First-principles data

According to r2SCAN, a vacancy–F defect pair (V_O–F_O) in rutile germanium dioxide (#136) has a pair binding energy ((F_O–V_O)^{3+} formed from F_O^{+} + V_O^{2+}, energy cost of separating the pair) of -0.47 eV and a pair binding energy ((F_O–V_O)^{+} formed from F_O^{+} + V_O^{0}, energy cost of separating the pair) of 0.48 eV.
At the HSE06 level, TlTaOBr2Cl2 (C2) shows a calculated single-layer band gap of 2.72 eV.
At the PBE0 level, Cu on Zn's site next to Si on Zn's site in wurtzite ZnO (P63mc) shows a (2+/+) CTL above the VBM of 2.16 eV.
According to r2SCAN+rVV10 with HSE06 band edges, W-site Ni (Ni_W) in 2H-tungsten diselenide (remark: further charges may be stable) has a (+/0) CTL above the VBM of 0.19 eV, a (+/0) CTL below the CBM of 1.31 eV, a (0/−) CTL above the VBM of 0.65 eV, a (0/−) CTL below the CBM of 0.85 eV, a (−/2−) CTL above the VBM of 1.28 eV and a (−/2−) CTL below the CBM of 0.22 eV.
According to HSE06, a (31-42)-oriented surface of Sr6ScGa(BO3)6 (#148) (terminated by SrO (out of Sr2B3O4), with half a plane of O, half a plane of O, SrB3O3 (out of Sr2B3O4) and SrO beneath, from the bulk band edges) has a CBM depth below vacuum of 0.01 eV.
At the r2SCAN+rVV10 with HSE06 band edges level, N on O's site in C3H3InO6 (P63) (site 6c at 0.02 0.58 0.76, in equilibrium with the phases into which the crystal would decompose) shows an energy of formation for net charge +1 with the electron chemical potential at the VBM of -1.02 eV, an energy of formation for net charge 0 with the electron chemical potential at the VBM of 2.76 eV and an energy of formation for net charge -1 with the electron chemical potential at the VBM of 6.12 eV.
According to HSE06, the (001) surface of Mg3Nb2O8 (Cmce) (ending in half a plane of Mg2O2 over O, Nb, MgO4, Nb, O and Mg2O2, from the bulk band edges) has an ionisation energy of 7.52 eV.
According to r2SCAN, a Na–Au defect pair (Na_i–Au_Si) in silicon-I has a pair binding energy ((Au_Si–Na_i)^{+} formed from Au_Si^{0} + Na_i^{+}, energy cost of separating the pair) of 0.27 eV and a pair binding energy ((Au_Si–Na_i)^{0} formed from Au_Si^{-} + Na_i^{+}, energy cost of separating the pair) of 0.64 eV.
According to r2SCAN+rVV10, a (110)-oriented surface of Cd4Te3Se (#215) (Cd-terminated, with 2 Te beneath and, on the other side, Cd2TeSe-terminated, with Cd beneath) has a surface energy γ̄ (mean of top and bottom surfaces) of 0.38 J/m2 and a half the trace of the mean surface stress tensor (tensile positive) of 0.3 N/m.
At the r2SCAN with HSE06 band edges level, Ca on Dy's site in monoclinic Dy2O3 (C2/m) (site 4i at 0.47 0 0.19, in the growth that favours it most) shows an energy of formation for net charge +1 with the electron chemical potential at the VBM of 1.27 eV, an energy of formation for net charge 0 with the electron chemical potential at the VBM of 1.37 eV and an energy of formation for net charge -1 with the electron chemical potential at the VBM of 2.41 eV.
According to r2SCAN, the (100) surface of VPt3 (Pm-3m) (ending in half a plane of Pt over VPt) has a direction-averaged surface stress (tensile positive) of 2.7 N/m.
At the HSE06 level, the (001) surface of BaFeSi4O10 (P21212) (ending in Ba over 2 O, from the bulk band edges) shows a CBM depth below vacuum of -0.44 eV.
According to r2SCAN with HSE06 band edges, Sb-site N (N_Sb) in half-Heusler ScNiSb has a number of unpaired electrons per defect of charge 0 of 0.00 and a number of unpaired electrons per defect of charge -1 of 1.
According to r2SCAN+rVV10, ammoniated mercury (Hg(NH2)Cl) (#51) has an energy of exfoliation of 35.9 meV/Å^2, an E_exfoliation of 106 meV/atom, a monolayer E_vac − E_VBM of 5.85 eV and an electron affinity of the monolayer of 3.03 eV.
At the r2SCAN+rVV10 with HSE06 band edges level, Ba-site K (K_Ba) in BaLaAuSeS2 (#63) (remark: further charges may be stable) shows a number of unpaired electrons per defect of charge 0 of 1 and a number of unpaired electrons per defect of charge -1 of 0.00.
At the r2SCAN+rVV10 with HSE06 band edges level, Ga-site Sn (Sn_Ga) in wurtzite gallium antimonide (at the allowed chemical potentials that minimize its formation energy) shows a defect formation energy at mid-gap of 0.56 eV.
At the HSE06 level, the (010) surface of CsCu2Br3 (Cmcm) (ending in half a plane of Cu over 2 Br, from the bulk band edges) shows an ionisation energy of 6.05 eV.
At the r2SCAN level, N migration by the interstitial mechanism in InGaAs2 (ordered zinc-blende, charge 0, unpaired electrons: 1) (remark: In r2SCAN, at the highest saddle, a mostly filled level lies 0.45 eV above the host's conduction edge, so with that method's gap the defect may not hold this charge there) shows an E_mig (within the (0 0 1) plane) of 0.80 eV.
At the r2SCAN level, a (010)-oriented surface of Mg3SeS2 (#71) (Mg3SeS2-terminated, with Mg3SeS2 beneath) shows a calculated surface gap of 2.77 eV.
According to r2SCAN+U, a (010)-oriented surface of Sc7V9O24 (#1) (Sc-terminated, with V2O5 beneath, from the bulk band edges) has a CBM depth below vacuum of 2.65 eV.
According to r2SCAN+rVV10 with HSE06 band edges, Na on Mo's site in 2H-MoS2 (P63/mmc) (remark: further charges may be stable) has a zero-phonon transition energy for hole capture by the q = -2 defect of 0.93 eV, a dFC (hole capture, initial charge state -2) of 0.05 eV, a peak photon energy emitted if hole capture by the -2 charge state is radiative of 0.88 eV and an emission linewidth at 300 K for hole capture by the -2 charge state of 0.12 eV.
At the r2SCAN+U level, a (010)-oriented surface of BaMo2(P2O7)2 (#15) (terminated by 2 O (out of 6 O), with half a plane of Ba, 2 P, 4 O (out of 6 O) and 2 O beneath, from the bulk band edges) shows a CBM depth below vacuum of 1.13 eV.
According to r2SCAN+rVV10 with HSE06 band edges, an Ag interstitial (Ag_i) in tetragonal silver indium selenide (at the allowed chemical potentials that minimize its formation energy) has an energy of formation for net charge +1 with the electron chemical potential at the VBM of 0.16 eV and an energy of formation for net charge 0 with the electron chemical potential at the VBM of 1.08 eV.
According to HSE06, Ag vacancy in Ag2Ga2SeS3 (C2) has a (0/−) CTL above the VBM of 0.08 eV and a (0/−) CTL below the CBM of 1.95 eV.
At the HSE06 level, a (-111)-oriented surface of BaAg2SnTeSe3 (#1) (TeSe-terminated, with BaAg beneath, from the bulk band edges) shows an ionisation energy of 4.82 eV.
At the r2SCAN level, the (10-10) surface of YPt2Sn (P63/mmc) (ending in half a plane of Sn over YPt2) shows a direction-averaged surface stress (tensile positive) of 1.4 N/m.
At the r2SCAN with HSE06 band edges level, Sr-site Li (Li_Sr) in Sr5Ti2N6 (#15) (8f site at (0.04, 0.24, 0.0)) (remark: further charges may be stable) shows a (0/−) CTL above the VBM of 0.45 eV and a (0/−) CTL below the CBM of 2.14 eV.
According to HSE06, an O–Ge defect pair (O_N–Ge_Si) in beta-silicon nitride has a pair binding energy (Fermi energy at the valence band edge, energy cost of separating the pair) of 0.06 eV and a pair binding energy (Fermi energy at mid-gap, energy cost of separating the pair) of 0.06 eV.
According to r2SCAN+rVV10 with HSE06 band edges, Sr vacancy in Sr3SiO (Pnma) (site 4c at 0.01 0.25 0.06) (remark: From another starting structure this defect rearranged the whole cell, so a lower form exists, its energies are upper limits, and its levels may be wrong) has a (0/−) CTL above the VBM of 0.01 eV, a (0/−) CTL below the CBM of 0.70 eV, a (−/2−) CTL above the VBM of 0.02 eV and a (−/2−) CTL below the CBM of 0.68 eV.
At the r2SCAN level, a single Pd ↔ Zr site swap in Ni3Ti-type ZrPd3 (charge: 0) shows a formation energy of a close antisite pair of 2.83 eV.
At the r2SCAN level, the (14-50) surface of La6BiO12 (R-3) (ending in 2 O over La6BiO8) shows a surface energy of 0.88 J/m2.
According to r2SCAN with HSE06 band edges, C-site B (B_C) in Al5C3N (#186) (2a (0, 0, 0.35)) has a (0/−) CTL above the VBM of 0.16 eV and a (0/−) CTL below the CBM of 1.47 eV.